Calculated properties

Crystal	Symmetry	Theory	Remark	Result
C6H2I4	P2_1/c, monoclinic	HSE06+BSE	-	binding energy E_b of the lowest-energy direct exciton 0.870 eV; index of refraction at 589 nm (excitons included) 2.424
H3PS4	Cm, monoclinic	rev-vdW-DF2	doubtful	electron band mass 1.29 m_0